Calculated properties

Compound, Case, Functional, Remark, "Rice-Wang change in work of separation per solute atom, solute at its most stable site on either fracture surface (negative if embrittling) [eV]", ΔW_sep (solute at its lowest-energy fracture-surface site) [J/m²]
Ga at the Σ11 (332)[1-10] symmetric tilt grain boundary in bcc Mo, one solute atom per 0.93 nm², DFT-r2SCAN, only its sign was checked against measurements, -0.91, -0.16